Calculated properties

Q: What does r2SCAN+U give for BaMn2O4 (P2_1/m) (remark: without scattering by spins)?
A: The κL along a at 300 K (BTE, r2SCAN+U) is 10.57 W m-1 K-1, the lattice thermal conductivity along the b axis at 300 K (BTE, r2SCAN+U) is 3.71 W m-1 K-1, the phonon thermal conductivity in the c direction at 300 K from the BTE with r2SCAN+U force constants is 3.58 W m-1 K-1, the largest principal value of the r2SCAN+U BTE lattice thermal conductivity tensor at 300 K is 10.57 W m-1 K-1 and the κl,avg (300 K, isotopically pure, BTE, r²SCAN+U) is 5.89 W m-1 K-1.

Q: What does r2SCAN+U give for ferberite (FeWO4) (P2/c) (remark: without scattering by spins)?
A: The κL along a at 300 K (BTE, r2SCAN+U) is 4.93 W m-1 K-1, the lattice thermal conductivity along the b axis at 300 K (BTE, r2SCAN+U) is 3.55 W m-1 K-1, the phonon thermal conductivity in the c direction at 300 K from the BTE with r2SCAN+U force constants is 7.23 W m-1 K-1, the largest principal value of the r2SCAN+U BTE lattice thermal conductivity tensor at 300 K is 7.51 W m-1 K-1 and the κl,avg (300 K, isotopically pure, BTE, r²SCAN+U) is 5.25 W m-1 K-1.

Q: What does r2SCAN+U give for CeNiTeO6 (P42nm) (remark: without scattering by spins)?
A: The κL along a at 300 K (BTE, r2SCAN+U) is 4.14 W m-1 K-1, the lattice thermal conductivity along the b axis at 300 K (BTE, r2SCAN+U) is 4.14 W m-1 K-1, the phonon thermal conductivity in the c direction at 300 K from the BTE with r2SCAN+U force constants is 3.43 W m-1 K-1, the largest principal value of the r2SCAN+U BTE lattice thermal conductivity tensor at 300 K is 4.14 W m-1 K-1 and the κl,avg (300 K, isotopically pure, BTE, r²SCAN+U) is 3.93 W m-1 K-1.

Q: What does r2SCAN+U give for BaAu2O4 (I4_1/a)?
A: The κL along a at 300 K (BTE, r2SCAN+U) is 10.74 W m-1 K-1, the lattice thermal conductivity along the b axis at 300 K (BTE, r2SCAN+U) is 10.74 W m-1 K-1, the phonon thermal conductivity in the c direction at 300 K from the BTE with r2SCAN+U force constants is 13.17 W m-1 K-1, the largest principal value of the r2SCAN+U BTE lattice thermal conductivity tensor at 300 K is 13.17 W m-1 K-1, the phonon mean free path at 50% cumulative lattice thermal conductivity at 300 K (BTE, r2SCAN+U) is 82.6 nm and the κl,avg (300 K, isotopically pure, BTE, r²SCAN+U) is 11.58 W m-1 K-1.

Q: What does r2SCAN+U give for MnSiO3 clinopyroxene (remark: without scattering by spins)?
A: The κL along a at 300 K (BTE, r2SCAN+U) is 3.42 W m-1 K-1, the lattice thermal conductivity along the b axis at 300 K (BTE, r2SCAN+U) is 2.81 W m-1 K-1, the phonon thermal conductivity in the c direction at 300 K from the BTE with r2SCAN+U force constants is 5.55 W m-1 K-1, the largest principal value of the r2SCAN+U BTE lattice thermal conductivity tensor at 300 K is 5.79 W m-1 K-1 and the κl,avg (300 K, isotopically pure, BTE, r²SCAN+U) is 3.77 W m-1 K-1.

Q: What does r2SCAN+U give for ZnMnFe4O8 (F-43m) (remark: without scattering by spins)?
A: The κL along a at 300 K (BTE, r2SCAN+U) is 17.92 W m-1 K-1, the lattice thermal conductivity along the b axis at 300 K (BTE, r2SCAN+U) is 17.92 W m-1 K-1, the phonon thermal conductivity in the c direction at 300 K from the BTE with r2SCAN+U force constants is 17.92 W m-1 K-1, the largest principal value of the r2SCAN+U BTE lattice thermal conductivity tensor at 300 K is 17.92 W m-1 K-1 and the κl,avg (300 K, isotopically pure, BTE, r²SCAN+U) is 18.04 W m-1 K-1.

Task: estimate the r2SCAN+U result for double perovskite Ba2NiMoO6 (Fm-3m) (remark: without scattering by spins).
Answer: κL along a at 300 K (BTE, r2SCAN+U) 6.60 W m-1 K-1, lattice thermal conductivity along the b axis at 300 K (BTE, r2SCAN+U) 6.60 W m-1 K-1, phonon thermal conductivity in the c direction at 300 K from the BTE with r2SCAN+U force constants 6.60 W m-1 K-1, largest principal value of the r2SCAN+U BTE lattice thermal conductivity tensor at 300 K 6.60 W m-1 K-1 and κl,avg (300 K, isotopically pure, BTE, r²SCAN+U) 6.71 W m-1 K-1

Q: What does r2SCAN+U give for Cr2O3(PO4) (P21) (remark: without scattering by spins)?
A: The κL along a at 300 K (BTE, r2SCAN+U) is 3.04 W m-1 K-1, the lattice thermal conductivity along the b axis at 300 K (BTE, r2SCAN+U) is 1.95 W m-1 K-1, the phonon thermal conductivity in the c direction at 300 K from the BTE with r2SCAN+U force constants is 3.12 W m-1 K-1, the largest principal value of the r2SCAN+U BTE lattice thermal conductivity tensor at 300 K is 3.68 W m-1 K-1 and the κl,avg (300 K, isotopically pure, BTE, r²SCAN+U) is 2.55 W m-1 K-1.